crystal; system; functional; remark; ⁹¹Zr anisotropic hyperfine coupling constant b (A∥ = a + 2b) [MHz]
monoclinic zirconium dioxide; F_O–Y_Zr, charge -1, spin 1/2, on the O site with 3 Zr at a mean 2.09 Å, about C1 symmetry, nucleus: Zr with 7 O at 2.05 to 2.29 Å, 5.71 Å from the atom with the most spin; r²SCAN on HSE06 geometries; "hardly checked against measurements for such a metal; the orbital term is left out, and may be large; the isotropic part lacks core polarization; in a test radical the isotropic part was over 25% off the all-electron value"; 0.51